When a free-standing (101) film of 6 cation layers cut from tetragonal (P42/nmc) Hf0.5Zr0.5O2 (indexed on a 3.6 × 3.6 × 5.2 Å cell, Hf and Zr in alternate planes, with 2 H2O taken up on each face, doped with 2 Y for Hf and 1 O vacancy per 45 Å² cell, dopants in the second cation layer at the face with the higher vacuum level before doping) is calculated with LDA on r2SCAN+rVV10 geometries (remark: the same calculation in r2SCAN+rVV10 missed its lab check), the Y segregation energy relative to the slab centre (negative if favourable) is -0.048 eV per Y. When the reaction Co(acac)3* → Co(CH3C(O)CHC(CH2)O)(acac)2* + H* on Co/Si-terminated CoSi(100) precovered with 3.8 I per nm² (1.56 nm² cell, acac: acetylacetonate) is calculated with harmonic transition-state theory on rev-vdW-DF2 (remark: this method missed its lab check on clean surfaces' barriers; the search may have missed a lower arrangement of the layer; any barrier to entering the layer is left out; may be too fast, as any rise to the separated fragments isn't counted), the log10 of the reactive uptake coefficient at 300 °C, excluding site blocking by the layer is -7.3. We ran r²SCAN on the O atom (of those within 4 Å) whose 1s level changes most at an O vacancy (charge +2) in amorphous In-Ga oxide (In:Ga = 1:5) (remark: such values missed their lab check; a learned potential made the glass; some sites aren't minima in HSE06; most sites include a lasting rearrangement of the glass) and found that its average magnitude of C_Q = e²qQ/h for ¹⁷O over the 4 sites with a bonding environment of 2 In and 2 Ga is 3.84 MHz and its average magnitude of C_Q = e²qQ/h for ¹⁷O over the 6 sites with a bonding environment of 1 In and 2 Ga is 5.96 MHz. We ran HSE06 on r2SCAN+rVV10 geometries on Sc,V:HfO2, orthorhombic Pbcn, 6.25% Sc + 6.25% V on cation sites (zero pressure, one Hf28Sc2V2O64 SQS) (remark: not checked against measurements) and found that its top of the occupied states relative to that of the polar Pca2_1 phase, anion-aligned is -0.30 eV and its ΔE_CBM vs polar Pca21 phase (anion alignment) is 0.19 eV. We ran r²SCAN on Al_Si–V_C in 4H-SiC (on the hexagonal site of Si and the quasi-cubic site of C, magnetic moment 0 μB at charge -1 and 1 μB at charge -2, metastable configuration at charge -1) (remark: the spin is unsure; a lower electronic state was found; such values missed their lab check) and found that its PL FWHM (0 K, hole capture, initial charge -2) is 0.36 eV. When a surface Cu atom (bonded to H and 8 Cu, and to Si of the adsorbate; 0.1 Å above the adsorbate-free surface's top heavy atom; one of 3 alike) beside reacted trisilylamine (split into H8NSi3 (on Cu) and H (on Cu)) on bare Cu(100) (coverage 0.99 per nm²) is calculated with PBEsol ΔSCF on r2SCAN+rVV10 geometries (remark: its lab check passed, but had no case like this; other products may be lower), the Cu 2p3/2 binding energy (referenced to the Fermi level, calibrated to one measured line) is 933.01 eV and the XPS chemical shift of Cu 2p3/2 from the substrate component is 0.20 eV. We ran B3LYP-D4/C-PCM on the third intermediate along the aqueous HF2⁻ etching pathway of Ta2O5, modeled as Ta-O bond cleavage in the TaO(OH)2-OTaO(OH)2 cluster (3 further explicit waters, etchant at 1 mol/L, a path on which the metal first binds the new group; at this point: with the bond whole and a new group other than water on the metal) and found that its Ta–O(leaving group) distance is 1.889 Å. When polar orthorhombic (Pca21) Hf0.5Zr0.5O2 with Ba on 3.12% of the cation sites and compensating vacancies on 1.56% of the O sites ((001) film at -1% biaxial strain, one quasi-random Zr16Hf15BaO63 cell, uniform polarization reversal with the polar and spacer layers swapping roles) is calculated with r²SCAN (remark: not checked against measurements), the transition-state energy for polarization switching, relative to the initial polar state is 70.9 meV per formula unit, the ΔE(reversed − initial), same dopant site occupancy is 30.7 meV per formula unit and the switched charge density along c divided by two (Ps) is 50.4 μC/cm². We ran r²SCAN on N_O–Si_Y in cubic Y2O3 (space group #206) (charge +2, C1 symmetry, local vibrational mode: the 4th highest of 5) and found that its proportion of the vibrational mode's kinetic energy carried by an O neighbour 1.68 Å away from the Si of the defect (greater share of 2 such neighbours) is 0.50, its mode kinetic energy fraction on O at 1.67 Å from the defect's Si is 0.19, its fractional contribution of the defect's silicon atom to the kinetic energy of the mode is 0.12, its fractional contribution of the defect's nitrogen atom to the kinetic energy of the mode is 0.09 and its mode kinetic energy fraction on O at 1.68 Å from the defect Si atom (lower value of 2 such neighbors) is 0.08. When a Pt_Ga center in GaAs (charge +1, spin 1, about Cs symmetry, nucleus: As with 1 Pt at 2.44 Å and 3 Ga at 2.47 to 2.48 Å, 2.44 Å from the atom with the most spin) is calculated with PBEsol on HSE06 geometries (remark: the ground state is unsure; sensitive to the k-mesh; the isotropic part lacks core polarization; in a test radical the isotropic part was over 25% off the all-electron value), the isotropic part of the ⁷⁵As hyperfine interaction is 92.1 MHz and the ⁷⁵As anisotropic HFCC (A∥ − A_iso)/2 is 28.8 MHz. When a Fe atom (in FeHO; bonded to O, and to 2 O of the surface) of the adsorbed product of the step O-Fe(C5H5)* + H2O → O-Fe(OH)* + CpH (earlier: FeCp2 binds at O-H and loses Cp as CpH) on silanol-terminated SiO2 (α-cristobalite, (101) face) with 4.9 single ≡Si–OH sites per nm² (0.61 nm⁻² coverage) is calculated with r2SCAN ΔSCF on r2SCAN+rVV10 geometries (remark: not checked against measurements; the product may have lower forms; about the mean of a spin-split line; functionals disagree widely; less sure for a transition metal in a compound), the initial-state part of the Fe 2p3/2 shift (relative to Fe bonded to 10 C in gaseous FeCp2) is 1.43 eV. When niobium solute at the Σ11[1-10](113) symmetrical tilt grain boundary in face-centered cubic iridium (Γ = 1/0.86 atoms/nm²) is calculated with GGA-PBEsol (remark: only its sign in r2SCAN was checked against measurements), the solute-induced change in the work of separation per solute atom in the Rice-Wang model, solute staying where cleavage leaves it (negative = embrittling) is 0.37 eV. We ran GGA-PBEsol on the band of the Ga-N stretch of NH2 bonded to Ga (2 modes per cell) at the reacting site after the step N-H* + HfCl4 → N-HfCl3* + HCl on GaN(10-10), with one NH2 on each top Ga and one H on each top N (1.0 nm² cell) (remark: the product may have lower forms) and found that its intensity-weighted band center in the harmonic approximation is 607 cm⁻¹. We ran PBE0-D3(BJ)/SMD//B3LYP-D4 with 12 explicit outer waters on H⁺ release from aqueous [Y(C3H2O4)(H2O)5]⁺ to form dissolved [Y(C3H2O4)(OH)(H2O)4] (ligand, in any protonation state: malonate) (remark: the same calculation in ωB97M-V/SMD missed its lab check; the method's mean absolute error on like measurements is 2.2 log units) and found that its −log₁₀ Ka (T = 25 °C) is 8.0. When an ordered monolayer of the sulfonic acid C18H38O3S (R-SO3H → RSO3* + H*, R = octadecyl, H* on a surface anion) on adsorbate-free rutile-type GeO2(110) is calculated with BEEF-vdW on rev-vdW-DF2 geometries (remark: not checked against measurements; sensitive to the slab's thickness; a small difference, which magnifies errors; at one density or more, not every molecule is bonded to the surface; at one density or more, protons moved, so the layer isn't quite the equation's product), the ΔE per added molecule (3.74 → 4.20 molecules/nm², ΔE < 0 favorable) is -2.4 eV. We ran r²SCAN on a substrate-free layer, 1.16 nm thick, parallel to the (111) plane of TaC (space group #225) (9 atomic planes, top and bottom surfaces terminated by tantalum) and found that its Fermi-level DOS per atom is 0.355 states/(eV atom). When the gas-phase reaction Hf(CH3)2Cp2 + HOSiH2OSiH2OH → Hf(OSiH2OSiH2OH)(CH3)2Cp + CpH (path: direct proton transfer from the second OH; second reactant: a molecular model of a pair of neighbouring silanols; surface modeled: silica) is calculated with transition-state theory with Eckart tunneling on ωB97M-V//ωB97X-D3(BJ) (remark: not checked against measurements; part of the path wasn't followed, so the barrier may be higher), the log10 of the ratio of reaction rate to collision rate at 100 °C in the high-pressure limit is -14.5, the log10 of the ratio of reaction rate to collision rate at 200 °C in the high-pressure limit is -13.2, the log10 of the ratio of reaction rate to collision rate at 300 °C in the high-pressure limit is -12.3 and the log10 of the ratio of reaction rate to collision rate at 400 °C in the high-pressure limit is -11.6. We ran DD-RSH-CAM on Hf on Zr's site in ZrO2 (space group Pca21) (remark: this charge state isn't settled) and found that its closest hafnium–oxygen distance, charge state +2 is 2.00 Å and its magnitude of the Hf displacement from its lattice site for defect charge +2 is 0.30 Å. When a Ga atom (bonded to 5 O; 3.97 Å from the defect) at an O vacancy (charge 0; the missing O was bonded to 3 In and 1 Ga; nearest metals Ga at 1.6 Å, In at 2.0 Å, In at 2.6 Å, In at 2.6 Å and In at 3.6 Å) in amorphous InGaZnO_x (In/Ga/Zn molar ratio 3/2/1) is calculated with r²SCAN (remark: such values missed their lab check; a learned potential made the glass), the ⁷¹Ga NMR quadrupolar coupling parameter C_Q is -13.8 MHz and the electric-field-gradient (EFG) asymmetry η is 0.88. We ran r2SCAN+rVV10 on the reaction OH* + NH3 → NH2* + H2O (surface group's replacement) on OH-covered wurtzite ZnO(0001) with 5.6 bridging OH groups per nm² (cell cross-section 1.08 nm² parallel to the surface) (remark: not checked against measurements; the polar slab has an unscreened field; the product isn't quite the equation's) and found that its barrier height referenced to the adsorbed state is 0.41 eV, its transition-state energy relative to the separated reactants is -0.71 eV, its Ea,rev (from adsorbed products) is 0.00 eV and its overall energy barrier including desorption (largest rise from any state to a later one) is 1.54 eV. We ran r2SCAN on r2SCAN+rVV10 geometries on a surface Ga atom (bonded to H and 3 O; 0.2 Å below the adsorbate-free surface's top heavy atom) beside reacted SiHMe3 (split into C3H9Si (on O) and H (on Ga)) on clean β-Ga2O3(010) surface (0.73 nm⁻² coverage) (remark: the surface is metastable, as it has a lower form; other products may be lower) and found that its Bader atomic charge q(Ga) in the electronic ground state is 1.60 e and its Q_Bader of Ga (final state, incl. core-hole charge) is 1.98 e. When the B recoil in BN (hexagonal BN structure, atom with 3 N neighbours, 192 atoms at 0 K, lattice from r2SCAN+rVV10, recoil direction [0.37 -1 0.63 0.62] (58° from a bond), passing 0.6 Å from the N atom 4.1 Å along the path, one run with a 39.1 eV recoil) is calculated with RPBE on r2SCAN geometries (remark: not checked against measurements; run without spin, though a magnetic state lies lower), the excess energy of the relaxed damaged cell over the undamaged cell is 15.18 eV. We ran RPBE//rev-vdW-DF2 on CH2CH2OH on Ru(0001) in the presence of preadsorbed Cp (1.9 × 10¹⁴ cm⁻²) (1.59 nm² of surface per periodic cell) (remark: the same calculation in rev-vdW-DF2 missed its lab check on clean surfaces; the clean surface's cell may differ in width) and found that its weakening of adsorption relative to the clean surface (positive if weaker) is 0.33 eV. We ran RPBE on rescaled r2SCAN geometries on a free-standing [111] NW (diameter 0.44 nm) of OsSi (space group #221) (6-atom Os3Si3 repeat unit) (remark: not checked against measurements) and found that its formation energy per atom relative to the parent bulk crystal at 0 K is 1.644 eV per atom and its energy relative to bulk, normalised to the nominal surface area (T = 0 K) is 2.22 J/m2.